[r²SCAN] O₂ interstitial in amorphous In-Ga oxide with a cation ratio of In:Ga = 1:2 (remark: a learned potential made the glass; not checked against measurements, and a related check on crystals missed): standard deviation of the transition level ε(0/-2) over void-adjacent sites = 0.21 eV, standard deviation of the transition level ε(0/-1) over void-adjacent sites = 0.32 eV, standard deviation of the transition level ε(-1/-2) over void-adjacent sites = 0.16 eV
[HISS] an interstitial O2 molecule in amorphous In-Ga-Zn oxide (In:Ga:Zn = 1:2:1) (remark: a learned potential made the glass; not checked against measurements, and a related check on crystals missed): standard deviation of the transition level ε(0/-2) over void-adjacent sites = 0.19 eV, standard deviation of the transition level ε(0/-1) over void-adjacent sites = 0.30 eV, standard deviation of the transition level ε(-1/-2) over void-adjacent sites = 0.23 eV
[HISS] interstitial O₂ molecule in a-InGaZnO of composition In:Ga:Zn = 5:1:6 (remark: a learned potential made the glass; not checked against measurements, and a related check on crystals missed): standard deviation of the transition level ε(0/-2) over void-adjacent sites = 0.23 eV, standard deviation of the transition level ε(0/-1) over void-adjacent sites = 0.09 eV, standard deviation of the transition level ε(-1/-2) over void-adjacent sites = 0.42 eV
[r²SCAN] an interstitial O2 molecule in amorphous In-Zn oxide (In:Zn = 5:1) (remark: a learned potential made the glass; not checked against measurements, and a related check on crystals missed): standard deviation of the transition level ε(0/-2) over void-adjacent sites = 0.18 eV, standard deviation of the transition level ε(0/-1) over void-adjacent sites = 0.26 eV, standard deviation of the transition level ε(-1/-2) over void-adjacent sites = 0.21 eV
[r²SCAN] interstitial O₂ molecule in a-InGaZnO of composition In:Ga:Zn = 2:1:1 (remark: a learned potential made the glass; not checked against measurements, and a related check on crystals missed): standard deviation of the transition level ε(0/-2) over void-adjacent sites = 0.25 eV, standard deviation of the transition level ε(0/-1) over void-adjacent sites = 0.31 eV, standard deviation of the transition level ε(-1/-2) over void-adjacent sites = 0.39 eV